When MnFe(BO3)2 in P-1 is calculated with r²SCAN with spin–orbit coupling, the orbital magnetic moment of manganese with spins along [1 −0.94 −0.42] is -0.023 Bohr magnetons, the orbital magnetic moment of iron with spins along [1 −0.94 −0.42] is 0.019 Bohr magnetons, the orbital magnetic moment of manganese with spins along [1 0.56 0.73] is -0.004 Bohr magnetons and the orbital magnetic moment of iron with spins along [1 0.56 0.73] is 0.018 Bohr magnetons.

When Al3 Ca3 Mn1 Si2 in P$\bar{6}$2m, no. 189 is calculated with r²SCAN with spin–orbit coupling, the orbital moment of Mn for c-axis magnetisation is 0.014 Bohr magnetons and the m$_{orb}$(Mn) for M ∥ a is 0.019 Bohr magnetons.